Simulation summary

TiSe5 (Cmcm) by PET-OMat-S+D3(BJ) (machine-learned potential) → isotropic shear modulus μ (Hill approximation) 17.85 GPa, Hill Young's modulus E_H 45.41 GPa, ν (Hill average) 0.272
Sc₅Cu₄Al (P4/mmm, No. 123) by PET-MAD-S 1.6 (machine-learned potential) → isotropic shear modulus μ (Hill approximation) 44.28 GPa, Hill Young's modulus E_H 112.5 GPa, single-crystal elastic constant C11 132.8 GPa, single-crystal elastic constant C12 54.02 GPa, single-crystal elastic constant C13 59.34 GPa, single-crystal elastic constant C33 124.2 GPa
Ni3PtPd8Tl4 (I4/mmm) by MACE-MPA-0 (machine-learned potential) → isotropic shear modulus μ (Hill approximation) 39.64 GPa, Hill Young's modulus E_H 107.1 GPa, highest Γ-point phonon frequency of the simulation cell 167.7 cm^-1, excess enthalpy over a mechanical mixture of P4/mmm PtPd₂Tl and P4/mmm NiPd₂Tl 2.875 meV/atom, ν (Hill average) 0.350, polycrystalline P-wave velocity 3.659 km s⁻¹
In3GaAs2Sb2 (Amm2) by r2SCAN → isotropic shear modulus μ (Hill approximation) 26.72 GPa, Hill Young's modulus E_H 68.27 GPa, ν (Hill average) 0.278, empirically predicted hardness H_V 4.034 GPa, polycrystalline P-wave velocity 3.961 km s⁻¹, transverse elastic wave velocity in the polycrystal 2.197 km s⁻¹
Ag₃Pd₂Sn (C2, No. 5) by PET-MAD-S 1.6 (machine-learned potential) → isotropic shear modulus μ (Hill approximation) 28.23 GPa, Hill Young's modulus E_H 77.88 GPa, highest Γ-point phonon frequency of the simulation cell 181.4 cm^-1, excess enthalpy over a mechanical mixture of R32 Pd₅Sn and R32 Ag₅Sn 2.165 meV/atom, ν (Hill average) 0.379, polycrystalline P-wave velocity 3.711 km s⁻¹
NaMg₂AlSe₂S₂ (Fmm2, No. 42) by WC → isotropic shear modulus μ (Hill approximation) 11.39 GPa, Hill Young's modulus E_H 30.89 GPa, highest Γ-point phonon frequency of the simulation cell 441.0 cm^-1, excess enthalpy over a mechanical mixture of I4̄2m NaMg₂AlS₄ and I4̄2m NaMg₂AlSe₄ 4.298 meV/atom, ν (Hill average) 0.356, polycrystalline P-wave velocity 4.331 km s⁻¹
SrAgCu (P6̄m2, No. 187) by PET-OMAD-S (machine-learned potential) → isotropic shear modulus μ (Hill approximation) 19.70 GPa, Hill Young's modulus E_H 51.68 GPa, single-crystal elastic constant C11 86.38 GPa, single-crystal elastic constant C12 49.41 GPa, single-crystal elastic constant C13 30.17 GPa, single-crystal elastic constant C33 48.39 GPa
Ca₃SiN₃ (R3̄, No. 148) by PET-OMAD-S (machine-learned potential) → isotropic shear modulus μ (Hill approximation) 71.60 GPa, Hill Young's modulus E_H 172.4 GPa, single-crystal elastic constant C11 161.9 GPa, single-crystal elastic constant C12 48.07 GPa, single-crystal elastic constant C13 64.57 GPa, single-crystal elastic constant C33 203.7 GPa
Hf₅TeSe₇ (Cm, No. 8) by MACE-MPA-0 (machine-learned potential) → isotropic shear modulus μ (Hill approximation) 32.81 GPa, Hill Young's modulus E_H 81.80 GPa, highest Γ-point phonon frequency of the simulation cell 206.3 cm^-1, excess enthalpy over a mechanical mixture of C2/m Hf₅Te₈ and C2/m Hf₅Se₈ 8.383 meV/atom, ν (Hill average) 0.247, polycrystalline P-wave velocity 3.432 km s⁻¹
BaSrAg₂Au₂Sn₂Se₈ (P2, No. 3) by PET-OMat-S (machine-learned potential) → isotropic shear modulus μ (Hill approximation) 6.44 GPa, Hill Young's modulus E_H 17.83 GPa, highest Γ-point phonon frequency of the simulation cell 228.1 cm^-1, excess enthalpy over a mechanical mixture of C2 BaAgAuSnSe₄ and C2 SrAgAuSnSe₄ 0.971 meV/atom, ν (Hill average) 0.384, polycrystalline P-wave velocity 2.381 km s⁻¹
Ca2Pd6As3 (P-62m) by SevenNet-0 (machine-learned potential) → isotropic shear modulus μ (Hill approximation) 19.25 GPa, Hill Young's modulus E_H 53.65 GPa, single-crystal elastic constant C11 117.4 GPa, single-crystal elastic constant C12 84.00 GPa, single-crystal elastic constant C13 64.45 GPa, single-crystal elastic constant C33 102.6 GPa
FePd₆Zn₅ (C2/m, No. 12) by PET-OMat-S (machine-learned potential) → isotropic shear modulus μ (Hill approximation) 47.13 GPa, Hill Young's modulus E_H 127.3 GPa, ν (Hill average) 0.351, polycrystalline P-wave velocity 4.572 km s⁻¹, transverse elastic wave velocity in the polycrystal 2.191 km s⁻¹, Debye temperature derived from elastic moduli 301.5 K
MnCr₂O₈ (P3̄, No. 147) by rVV10 → isotropic shear modulus μ (Hill approximation) 24.37 GPa, Hill Young's modulus E_H 57.32 GPa, single-crystal elastic constant C11 81.25 GPa, single-crystal elastic constant C12 -7.59 GPa, single-crystal elastic constant C13 21.95 GPa, single-crystal elastic constant C33 35.12 GPa
Ca2AgGaN (P21/m) by MACE-MPA-0 (machine-learned potential) → isotropic shear modulus μ (Hill approximation) 21.21 GPa, Hill Young's modulus E_H 54.53 GPa, ν (Hill average) 0.286, polycrystalline P-wave velocity 3.970 km s⁻¹, transverse elastic wave velocity in the polycrystal 2.175 km s⁻¹, Debye temperature derived from elastic moduli 265.4 K
Cd₂Zn₄SSe₅ (Cm, No. 8) by PET-OMat-S (machine-learned potential) → isotropic shear modulus μ (Hill approximation) 22.75 GPa, Hill Young's modulus E_H 59.63 GPa, highest Γ-point phonon frequency of the simulation cell 283.1 cm^-1, ν (Hill average) 0.310, polycrystalline P-wave velocity 4.050 km s⁻¹, transverse elastic wave velocity in the polycrystal 2.123 km s⁻¹
V₂RhPd₂ (I4/mmm, No. 139) by PET-OMat-S (machine-learned potential) → isotropic shear modulus μ (Hill approximation) 82.10 GPa, Hill Young's modulus E_H 215.0 GPa, single-crystal elastic constant C11 348.6 GPa, single-crystal elastic constant C12 86.08 GPa, single-crystal elastic constant C13 135.6 GPa, single-crystal elastic constant C33 282.5 GPa
Pt₄Cu₅ (I4/mmm, No. 139) by PET-OMat-S (machine-learned potential) → isotropic shear modulus μ (Hill approximation) 60.18 GPa, Hill Young's modulus E_H 162.9 GPa, single-crystal elastic constant C11 286.7 GPa, single-crystal elastic constant C12 108.3 GPa, single-crystal elastic constant C13 158.6 GPa, single-crystal elastic constant C33 246.3 GPa
Ba2CuPd5O8 (P-4m2) by MACE-MPA-0 (machine-learned potential) → isotropic shear modulus μ (Hill approximation) 63.39 GPa, Hill Young's modulus E_H 164.2 GPa, highest Γ-point phonon frequency of the simulation cell 467.3 cm^-1, excess enthalpy over a mechanical mixture of Pm3̄n BaCu₃O₄ and Pm3̄n BaPd₃O₄ -3.813 meV/atom, ν (Hill average) 0.295, polycrystalline P-wave velocity 5.330 km s⁻¹
chalcopyrite magnesium silicon phosphide (I4̄2d, No. 122) by PBEsol → isotropic shear modulus μ (Hill approximation) 32.04 GPa, Hill Young's modulus E_H 84.23 GPa, single-crystal elastic constant C11 123.8 GPa, single-crystal elastic constant C12 54.74 GPa, single-crystal elastic constant C13 65.45 GPa, single-crystal elastic constant C33 78.47 GPa
ZnGeSbP (I2₁2₁2₁, No. 24) by PET-OMat-S (machine-learned potential) → isotropic shear modulus μ (Hill approximation) 29.95 GPa, Hill Young's modulus E_H 76.00 GPa, highest Γ-point phonon frequency of the simulation cell 313.9 cm^-1, excess enthalpy over a mechanical mixture of I4̄2d ZnGeP₂ and I4̄2d ZnGeSb₂ 60.41 meV/atom, ν (Hill average) 0.269, polycrystalline P-wave velocity 4.414 km s⁻¹
Al2InB3P3Sb3 (P31m) by HSE06 → isotropic shear modulus μ (Hill approximation) 60.97 GPa, Hill Young's modulus E_H 149.2 GPa, excess enthalpy over a mechanical mixture of P3m1 InBPSb and P3m1 AlBPSb -5.346 meV/atom, ν (Hill average) 0.224, empirically predicted hardness H_V 9.207 GPa, polycrystalline P-wave velocity 6.132 km s⁻¹
BeZnCuGaS₄ (I4̄, No. 82) by r2SCAN → isotropic shear modulus μ (Hill approximation) 43.78 GPa, Hill Young's modulus E_H 112.7 GPa, highest Γ-point phonon frequency of the simulation cell 516.6 cm^-1, ν (Hill average) 0.287, polycrystalline P-wave velocity 6.107 km s⁻¹, transverse elastic wave velocity in the polycrystal 3.340 km s⁻¹
BaAgBiSe3 (P21/m) by SevenNet-l3i5 (machine-learned potential) → isotropic shear modulus μ (Hill approximation) 14.52 GPa, Hill Young's modulus E_H 37.80 GPa, ν (Hill average) 0.302, polycrystalline P-wave velocity 2.832 km s⁻¹, transverse elastic wave velocity in the polycrystal 1.508 km s⁻¹, Debye temperature derived from elastic moduli 161.5 K
MoCo₂Al (P4/mmm, No. 123) by PET-OMat-S (machine-learned potential) → isotropic shear modulus μ (Hill approximation) 121.4 GPa, Hill Young's modulus E_H 304.6 GPa, single-crystal elastic constant C11 369.6 GPa, single-crystal elastic constant C12 103.6 GPa, single-crystal elastic constant C13 155.0 GPa, single-crystal elastic constant C33 296.1 GPa